Computed values

InGaZnO4 in a low-density amorphous state at 5.24 g/cm³, Zn atom (bonded to 3 O; to 4 O without the defect; 2.47 Å from the defect) at an O vacancy holding one H (charge -1; as H on metal; the missing O was bonded to 2 Ga and 2 Zn; nearest metals Ga at 1.8 Å, Zn at 2.5 Å, Ga at 2.9 Å, In at 3.3 Å and Zn at 3.5 Å)
functional: DFT (r2SCAN)
remark: not checked against measurements; a learned potential made the glass; it may ionize in a larger cell; metals trap two of the electrons, and in HSE06 such forms are almost never as stable as charge +1; includes a lasting rearrangement of the glass; without the cell's charged background, about 0.2 eV higher per unit of positive charge; with the core hole its sign may differ
Zn 1s XPS binding energy shift (initial-state approximation) referenced to the mean of all Zn sites in the defect-free film: 0.84 eV
initial-state chemical shift of the Zn 1s XPS binding energy from the same atom's defect-free value: 0.16 eV